η-AuSn4 (001) in Ccce, #68 (6.7 Å thick) was studied in DFT-LDA (remark: doubtful: it includes the strain energy of another functional's geometry), where its surface energy equals 0.58 J/m2.